{"compound": "Fm3̄m triiron silicide (110)/P4̄m2 AlGaAs₂(100) [zincblende (110)] contact", "method": "r2SCAN+rVV10 with HSE06 band edges", "remark": "this method failed a lab check: a barrier's change between two metals on one substrate", "n-type Schottky barrier height [eV]": 0.50, "p-type Schottky barrier height [eV]": 1.25}
{"compound": "Fm-3m NbC(100) on P63/mmc InGaO3(10-10)", "method": "r2SCAN+rVV10", "minimum interfacial distance [Å]": 2.24, "dipole potential step across the interface [eV]": -0.61}
{"compound": "titanium(101̄1)/monolayer gallium selenide contact", "method": "r2SCAN+rVV10 with HSE06 band edges", "remark": "the sheet didn't stay whole; this method failed a lab check: a barrier's change between two contacts, against spectra", "n-type Schottky barrier height [eV]": 1.648, "p-type Schottky barrier height [eV]": 1.34}
{"compound": "cobalt(0001)/lanthanum aluminate (101̄0) (rhombohedral perovskite structure) interface", "method": "r2SCAN+rVV10", "remark": "this method failed a lab check: a work of adhesion's change between two substrates", "ideal work of separation [J m⁻²]": 1.21, "min(W_sep, 2γ_metal) [J m⁻²]": 1.21, "contact angle (CA) [degrees]": 122}